DFT results

| crystal | space group | system | method | remark | result |
|---|---|---|---|---|---|
| Si | - | Zn_Si–Pt_Si complex, charge -1, spin 1/2, about Cs symmetry, nucleus: Si with 1 Pt at 2.34 Å and 3 Si at 2.35 to 2.36 Å, 2.34 Å from the atom with the most spin | r2SCAN on HSE06 geometries | sensitive to the k-mesh | ∫(ρ↑ − ρ↓) dV over the atom's Voronoi cell 0.182 electrons |
| rhombohedral Bi2Te3 | R-3m | Sn on Bi's site | HSE | a further charge may be stable; this method missed its lab check | upper limit of the stable charge-state range 0.00 e; minimum stable charge state -1 e |